| Formula | Space group | Case | Method | Remark | Surface energy [J/m²] |
|---|---|---|---|---|---|
| (10-10) SnHf2 surface | P63/mmc | - | r2SCAN+rVV10 | - | 1.94 |
| (111) CrYGeO5 surface | Pbam | - | r2SCAN+U | - | 1.64 |
| MgZr8 | Cmcm | (100) surface | r2SCAN meta-GGA | - | 1.64 |
| (010) Hg6Si2O7 surface | C2/m | - | r2SCAN meta-GGA | - | 0.41 |
| LaCrTeO6 | P-31c | (2-1-12) surface | r2SCAN meta-GGA | - | 1.17 |
| SrZnF4 | I41/a | (001) surface | r2SCAN meta-GGA | - | 0.54 |
| MoAlSi | P3212 | (2-1-11) surface | r2SCAN meta-GGA | - | 2.15 |
| (0001) Cd7CaO8 surface | P-6m2 | - | r2SCAN meta-GGA | - | 0.65 |
| (101) YSbTe surface | Pnma | - | r2SCAN meta-GGA | - | 0.62 |
| (101) ordered Ba0.2Sr0.8O surface | C2/m | - | r2SCAN meta-GGA | - | 0.56 |
| (10-14) Sn5SbTe4 surface | R-3m | - | r2SCAN+rVV10 | - | 0.41 |
| (021) IrNb5 surface | Cmmm | - | r2SCAN meta-GGA | - | 2.69 |
| Sr4Zn3Si5 | P63/mmc | (0001) surface | r2SCAN meta-GGA | - | 1.09 |
| (11-22) BaSiTeO6 surface | P312 | - | r2SCAN meta-GGA | - | 0.89 |
| Hf2Mn | Fd-3m | (331) surface | r2SCAN meta-GGA | - | 2.06 |
| (111) CaNa2P4O12 surface | P4/nbm | - | r2SCAN meta-GGA | may be polar | 0.83 |
| (11-20) ZnHgSeS surface | R3m | - | r2SCAN meta-GGA | - | 0.31 |
| Dy2MgTiO6 | P21/c | (111) surface | DFT (PBEsol) | - | 1.30 |
| Nb5In | Cmmm | (100) surface | r2SCAN meta-GGA | - | 2.14 |
| (11-20) GaZnHf surface | P-6m2 | - | r2SCAN meta-GGA | - | 1.61 |
| Bi24Nb2O41 | P222 | (110) surface | r2SCAN meta-GGA | - | 0.51 |
| MoP | P-6m2 | (30-31) surface | r2SCAN meta-GGA | - | 2.29 |
| (100) In3CsO5 surface | Pnma | - | r2SCAN meta-GGA | - | 0.75 |
| (010) HfAgRbSe3 surface | Cmcm | - | r2SCAN+rVV10 | - | 0.39 |